Task: estimate the SOGGA result for the (001) monoclinic Zr8CN2 surface (C2/m, no. 12) (14.6 Å film).
Answer: workfunction 3.93 eV

Task: estimate the r2SCAN+SOC result for a neutral vacant arsenic site (VAs) (site 7 of 8) in triclinic In3Ga5As8 (P1, no. 1) (32-atom cell, from the pure elements) (remark: doubtful: it includes the strain energy of another functional's geometry).
Answer: defect formation enthalpy ΔHf 3.62 eV

Q: What does r2SCAN+SOC give for a neutral Pd vacancy (site 3 of 5) in La3ScPd12 (P4/mmm) (32-atom cell, from the pure elements) (remark: doubtful: it includes the strain energy of another functional's geometry)?
A: The defect formation enthalpy ΔHf is 1.33 eV.

Task: estimate the r2SCAN meta-GGA result for the (110) tetragonal Pd5Ag4Zn surface (P4/mmm, no. 123) (8.0 Å film).
Answer: workfunction 4.66 eV

Task: estimate the GFN1-xTB (tight binding) result for Ti4MoC5 (R-3m).
Answer: elastic modulus C44 130.3 GPa and Poisson's ratio νH in the Hill approximation 0.269

Task: estimate the rVV10 result for monoclinic BaSe2O5 (C2/c, no. 15).
Answer: formation energy -1.56 eV per atom

Q: What does r2SCAN+SOC give for the (11-20) trigonal HgSbAs surface (P3m1, no. 156) (15.8 Å film) (remark: doubtful: it includes the strain energy of another functional's geometry)?
A: The surface energy is 0.20 J/m2.

Q: What does TPSS give for a neutral Ni vacancy in NiAl5 (I4/mcm) (48-atom cell, Ni-rich) (remark: doubtful: it includes the strain energy of another functional's geometry)?
A: The defect formation enthalpy ΔHf is 2.75 eV.

Q: What does r2SCAN meta-GGA give for a neutral vacant gallium site (VGa) in tetragonal Hf2In4Ga (P4/mbm, no. 127) (28-atom cell)?
A: The density of states within about 0.4 eV of the Fermi energy is 0.548 states/eV per atom.

Q: What does vdW-DF3-opt1 give for Ba3Au4 (R-3)?
A: The density of states within about 0.4 eV of the Fermi energy is 0.557 states/eV per atom.

Q: What does DFT-LDA give for tetragonal LaScVAsO8 (I-4m2, no. 119)?
A: The onset of the high-absorption region (α ≥ 10/μm) is 3.710 eV, the 589 nm reflectivity is 15.15 %, the refractive index at 589 nm is 2.275, the extinction coefficient at 589 nm is 0.000, the refractive index at 193 nm is 2.261 and the extinction coefficient at 193 nm is 1.346.

Task: estimate the SOGGA11 result for monoclinic RhMnNi2Se8 (C2/m, no. 12) (remark: not the ground state).
Answer: density of states within about 0.4 eV of the Fermi energy 0.487 states/eV per atom, spin polarization near EF -9.55 % and maximum local spin moment 2.789 μ_B